Calculated properties

Task: estimate the hybrid DFT (HSE06) result for thortveitite-type Mg2As2O7.
Answer: calculated smallest direct gap 5.56 eV

Experiment gives Al0.5In0.5N (alloy, wurtzite, P63mc) an optical gap of 2.56 eV (film, sputtered on sapphire, degenerate n-type 10^20-10^21 cm-3, Burstein-Moss shifted).
Task: estimate the hybrid DFT (HSE06) result for InAlN2 in Pmc2_1, no. 26.
Answer: calculated smallest direct gap 2.51 eV and calculated energy gap including spin-orbit interaction 2.51 eV

Task: estimate the B3LYP result for LaAgO2 in R-3m, no. 166.
Answer: calculated smallest direct gap 4.81 eV, density 5.76 g/cc and formation energy ΔE_cp relative to the most competing phases -43 meV per atom

Task: estimate the hybrid DFT (HSE06) result for Lu2TiO5 in Ama2, no. 40.
Answer: calculated smallest direct gap 4.95 eV and calculated energy gap including spin-orbit interaction 4.88 eV

Task: estimate the hybrid DFT (HSE06) result for RbSn3As3 in Pnma.
Answer: calculated smallest direct gap 1.41 eV, calculated energy gap including spin-orbit interaction 1.36 eV, density 4.90 g/cc and formation energy ΔE_cp relative to the most competing phases -66 meV per atom

Q: What does hybrid DFT (HSE06) give for SrCd2Cl6 in Pbcn, no. 60?
A: The calculated smallest direct gap is 4.58 eV.

Q: What does hybrid DFT (HSE06) give for K3Ca2F7 in I4/mmm, no. 139?
A: The calculated smallest direct gap is 8.26 eV.

Q: What does hybrid DFT (HSE06) give for MnWO4 in P2/c, no. 13?
A: The calculated smallest direct gap is 3.26 eV.

Q: What does hybrid DFT (HSE06) give for ErAlO3 in Pnma (remark: 4f levels left out)?
A: The calculated smallest direct gap is 7.83 eV.

Task: estimate the hybrid DFT (HSE06) result for Al6C3N2 in R-3m, no. 166.
Answer: calculated smallest direct gap 1.27 eV

Task: estimate the PBE0 result for MgIrO4 in Cmmm, no. 65.
Answer: calculated smallest direct gap 1.61 eV, density 7.20 g/cc and formation energy ΔE_cp relative to the most competing phases 85 meV per atom

Task: estimate the hybrid DFT (HSE06) result for Mg2SiSe4 in Pnma, no. 62.
Answer: calculated smallest direct gap 3.07 eV

Q: What does hybrid DFT (HSE06) give for CaGa4O7 in C2/c, no. 15?
A: The calculated smallest direct gap is 4.45 eV, the calculated energy gap including spin-orbit interaction is 4.45 eV, the density is 4.38 g/cc and the formation energy ΔE_cp relative to the most competing phases is -21 meV per atom.

Task: estimate the hybrid DFT (HSE06) result for CuCd2AlS4 in I-42m, no. 121.
Answer: calculated smallest direct gap 2.31 eV, calculated energy gap including spin-orbit interaction 2.30 eV, density 4.20 g/cc and formation energy ΔE_cp relative to the most competing phases 19 meV per atom

In experiments on GaP (F-43m), the smallest direct gap is 2.9 eV and the band gap is 2.26 eV (cubic, 300 K).
Task: estimate the hybrid DFT (HSE06) result for GaP.
Answer: calculated smallest direct gap 2.78 eV and calculated energy gap including spin-orbit interaction 2.23 eV

Task: estimate the hybrid DFT (HSE06) result for CaGa2Te4 in Cccm, no. 66.
Answer: calculated smallest direct gap 1.22 eV